Simulation summary

1. BaAg₂Ga intermetallic (R3̄m, No. 166): r²SCAN Im ε_inter at ħω = 3 eV 5.1, Im ε_inter at ħω = 5 eV 3.8
2. Ca3ScIn4 (P4/mmm): r²SCAN Im ε_inter at ħω = 3 eV 9.8, Im ε_inter at ħω = 5 eV 5.3
3. LiSrMgAu2 (I-4m2): r²SCAN Im ε_inter at ħω = 0.5 eV 77, Im ε_inter at ħω = 0.75 eV 61, Im ε_inter at ħω = 1 eV 24, Im ε_inter at ħω = 1.25 eV 14, Im ε_inter at ħω = 1.5 eV 13, Im ε_inter at ħω = 2 eV 13
4. Ni₈As (nickel arsenide) (I4/mmm, No. 139): r²SCAN Im ε_inter at ħω = 3 eV 10, Im ε_inter at ħω = 5 eV 6.8
5. Y₆SbP₂Te₃ (C2/m, No. 12): r²SCAN+rVV10 Im ε_inter at ħω = 0.5 eV 41, Im ε_inter at ħω = 0.75 eV 19, Im ε_inter at ħω = 1 eV 6.6, Im ε_inter at ħω = 1.25 eV 4.2, Im ε_inter at ħω = 1.5 eV 5.7, Im ε_inter at ħω = 2 eV 6.6
6. YPdPtIn intermetallic (P6̄m2, No. 187): r²SCAN Im ε_inter at ħω = 3 eV 9.5, Im ε_inter at ħω = 5 eV 8.4
7. Sr₂LaRh₄Sn₃ intermetallic (P4̄m2, No. 115): r²SCAN Im ε_inter at ħω = 3 eV 11, Im ε_inter at ħω = 5 eV 5.8
8. ScIrGe (scandium iridium germanide) (P6̄2m, No. 189): r²SCAN Im ε_inter at ħω = 0.5 eV 20, Im ε_inter at ħω = 0.75 eV 24, Im ε_inter at ħω = 1 eV 16, Im ε_inter at ħω = 1.25 eV 18, Im ε_inter at ħω = 1.5 eV 17, Im ε_inter at ħω = 2 eV 15